Simulation summary

We ran HSE06 with spin-orbit coupling where it matters, averaged at 300 K, over all directions on barium trisulfide (BaS<sub>3</sub>) in P-42<sub>1</sub>m and found that its HSE06 mean hole effective mass m<sub>h</sub>* is 1.70 m_e.